Computed values

| crystal | space group | case | method | remark | result |
|---|---|---|---|---|---|
| trigonal InAlAs2 | P3m1 | (11-20) in-plane biaxial strain of -3% | HSE | - | volume 24.6 Å³ per atom |
| hexagonal LaLuNi4Ga2 | P-6m2 | - | GGA-PBEsol | - | formation energy -0.53 eV per atom |
| rhombohedral Ni3Tl2SeS | R3m | - | GGA-PBEsol | - | bulk modulus 73 GPa |
| rhombohedral FeInF6 | R-3m | - | GGA-PBEsol | not the ground state | lowest optical phonon at the zone centre (negative if imaginary) -120.1 cm⁻¹ |
| tetragonal Co2WGe3 | P-4m2 | lattice parameters set to Co2WSi3 values | GGA-PBEsol | - | density of states within about 0.2 eV of the Fermi level 0.128 states/eV per atom; shear modulus (Hill average) 85.69 GPa; Young's modulus (Hill average) 232.1 GPa; elastic constant C11 418.5 GPa; elastic constant C12 186.5 GPa; elastic constant C13 191.7 GPa |
| tetragonal KAlTe2 | P4_2/m | (001) plane strained biaxially by +3%, remaining dimensions unchanged | r²SCAN | - | hole mass (harmonic mean over directions) 1.016 m_e; energy relative to the unstrained cell 3.121 meV/atom; mean in-plane stress, positive in tension 0.330 GPa |
| rhombohedral RuGaCl6 | R-3 | (0001) in-plane biaxial strain of +3% | HSE | - | largest spin moment on one atom 0.812 μB; energy relative to the unstrained cell 6.773 meV/atom; mean in-plane stress, positive in tension 1.611 GPa |
| In5Ga3Se8 | P3m1 | - | MACE-MPA-0+D3(BJ) (machine-learned potential) | - | lowest optical phonon at the zone centre (negative if imaginary) 11.90 cm⁻¹ |
| rhombohedral PdNi3GeSi3 | R3 | - | N12 | doubtful: it includes the strain energy of another functional's geometry | formation energy -0.53 eV per atom |
| Pb2HfZrF12 | C222 | - | GGA-PBEsol | doubtful | electron effective mass 2.15 electron masses |
| Sc3GaAl2N6 | Cm | +0.8% uniaxial strain along [001] | r²SCAN | - | volume 12.2 Å³ per atom |
| Sc2TaC2 | C2/c | -2% biaxial strain in the (001) plane | HISS+SOC | - | volume 13.9 Å³ per atom |
| Pb2SSe | R3m | - | optPBE-vdW | - | hole mass (harmonic mean over directions) 0.502 m_e |
| rhombohedral Hg2Mg5S4Se3 | R3m | - | MS1 | - | electron effective mass 0.17 electron masses |
| orthorhombic Cd2ZnS2Se | Imm2 | - | PBE0@PBE | - | calculated smallest direct gap 2.776 eV |
| monoclinic Sn2SSeTe2 | P2 | - | HSE | - | onset of strong absorption (10 per μm) 1.475 eV; reflectance at 589 nm 55.02 %; refractive index at 589 nm 4.713; extinction coefficient at 589 nm 3.045; refractive index at 193 nm 1.375; extinction coefficient at 193 nm 2.118 |
| rhombohedral CsInS2 | R-3m | - | MACE-MPA-0 (machine-learned potential) | - | lowest optical phonon at the zone centre (negative if imaginary) 54.44 cm⁻¹ |
| trigonal Co8NiAg | P3m1 | (11-20) plane strained biaxially by +3%, remaining dimensions unchanged | r²SCAN | - | density of states within about 0.2 eV of the Fermi level 0.620 states/eV per atom; spin polarisation near the Fermi level -58.32 %; largest spin moment on one atom 1.887 μB |
| CaScTl6 | P4/mmm | - | PET-OMat-S (machine-learned potential) | - | volume 27.5 Å³ per atom |
| hexagonal CsTaCl3 | P6_3/mmc | - | GGA-PBEsol | - | volume 26.4 Å³ per atom |
| tetragonal Ba2Pt4GeSb3 | P-4m2 | (110) in-plane biaxial strain of +2.4% | OFR2 | doubtful | density of states within about 0.2 eV of the Fermi level 0.590 states/eV per atom |
| monoclinic HfZr2PtSe8 | C2/m | - | PET-OMat-S+D3(BJ) (machine-learned potential) | - | volume 23.4 Å³ per atom |
| Ru13Sn3 | Pm-3m | on the lattice of Fe13Sn3 | OFR2 | - | density of states within about 0.4 eV of the Fermi level 1.275 states/eV per atom; spin polarisation near the Fermi level -3.54 %; largest spin moment on one atom 1.055 μB |
| BaCoZnAl | R3m | +3% biaxial strain in the (11-20) plane | r²SCAN | - | density of states within about 0.2 eV of the Fermi level 0.763 states/eV per atom; mean Fermi velocity 3.282 10⁵ m/s; mean in-plane stress, positive in tension 2.982 GPa |